{"formula": "Sr2Ca4TeSe4S", "sg": "C2, No. 5", "xc": "GGA-PBEsol", "remark": "doubtful", "effective mass of electrons [mₑ]": 0.37}
{"formula": "Zr3GaN", "sg": "Cmcm, No. 63", "xc": "r2SCAN meta-GGA", "near-Fermi-level density of states (DOS, window half-width ≈ 0.4 eV) [states/eV per atom]": 0.543}
{"formula": "ZnAlPO", "sg": "Pca21, No. 29", "xc": "SevenNet-l3i5 (machine-learned potential)", "remark": "without LO-TO splitting", "highest Γ-point phonon frequency [1/cm]": 586}
{"formula": "alpha-Zn2V2O7", "case": "-1.5% uniaxial deformation along [001], cell otherwise fixed", "xc": "SevenNet-0+D3(BJ) (machine-learned potential)", "strain energy [meV per atom]": 1.259, "uniaxial tensile stress (negative in compression) [GPa]": -1.996}